Calculated properties

RbMgAsCl6 (P312) by HSE06 hybrid DFT -> calculated band gap Eg 4.53 eV
ReO3-type CaZrF6, under biaxial strain of +2.4% in the (001) plane, other dimensions fixed by AM05 -> calculated lowest direct bandgap 6.790 eV
Li3PSSe3 (Cm) by DFT (PBEsol) -> lowest optical-branch frequency at the BZ center (negative for an imaginary mode) 51.60 cm^-1
SrPt3Zn2 (P6/mmm) by SevenNet-0 (machine-learned potential) (remark: without LO-TO splitting) -> highest optical phonon frequency at Γ 199 cm^-1